Computed values

compound	method	remark	result
surface reaction Pt(CH<sub>3</sub>)* + H* = Pt* + CH<sub>4</sub>* on the (111) facet of Pt	rev-vdW-DF2	the saddle is only one stage's, and another may be higher; DFT didn't follow the whole path	Pt-C distance in the transition state (breaking bond) 2.13 Å; C-H distance in the transition state (forming bond) 1.56 Å; magnitude of the transition state's imaginary frequency (rigid slab) 701 cm-1; net Bader charge on the adsorbate in the transition state 0.16 e; zero-point correction to the forward barrier 0.04 eV
reaction Pt(MeCp)(CH3)3* → Pt(MeCp)(CH3)2* + CH3* on Si-terminated PtSi(011) (axes b < a < c)	rev-vdW-DF2	-	Pt-C distance in the transition state (breaking bond) 2.33 Å; magnitude of the transition state's imaginary frequency (rigid slab) 313 cm-1; net Bader charge on the adsorbate in the transition state -0.30 e; zero-point correction to the forward barrier -0.06 eV